Experimentally, GaP0.5As0.5 (alloy, F-43m) has a smallest direct gap of 2.04 eV (polycrystal, 1e+17 carriers per cm³, 300 K, electroreflectance). Ga2PAs (Cm) (+3% biaxial strain in the (010) plane) was studied in DFT-r2SCAN, where its calculated lowest direct bandgap equals 0.963 eV.